DFT results

At the r2SCAN level, Pt substituting for Ni in PdNiF6 (space group R-3) (1 in 4) (remark: doubtful) shows a substitution energy E_sub of 3.02 eV. According to MS1, C substituting for N (site 1 of 3) in InGa5N3As3 (space group P3m1) (1 in 12) (remark: doubtful: it includes the strain energy of another functional's geometry) has a substitution energy E_sub of 1.42 eV. At the HSE06 level, an As dopant on a N site in AgCNO (space group R-3, no. 148) (1 out of 12) shows a substitution energy E_sub of 2.17 eV. According to r2SCAN, C substituting for N (next to 3 Ga and 1 In) in InGa3N3As (space group Cm) (1 in 12) has a substitution energy E_sub of 1.79 eV. At the r2SCAN level, a Ga dopant on a Tl site (10-fold site) in Sr5Tl3 (space group Fmmm, no. 69) (1 out of 12) shows a substitution energy E_sub of 0.45 eV. At the rVV10 level, a Zn dopant on a Hf site in HfS3 (space group P21/m, no. 11) (1 out of 12) shows a substitution energy E_sub of 5.20 eV. According to HSE06, Zr substituting for La in La3HfSb5 (space group P63/mcm) (1 in 12) (remark: doubtful: it includes the strain energy of another functional's geometry) has a substitution energy E_sub of 2.20 eV. At the BLYP level, Si substituting for O (6-fold site) in hexagonal La2O3 (space group P-3m1) (1 in 18) (remark: doubtful: it includes the strain energy of another functional's geometry) shows a substitution energy E_sub of 8.39 eV.